Computed values

## D019 WCo3 (P6_3/mmc), -1.5% biaxial strain in the (10-10) plane
BEEF-vdW results
magnetic moment: 0.23 μB per atom

## Rb2MoCl4Br2 (I4/mmm)
LDA results
magnetic moment: 0.22 μB per atom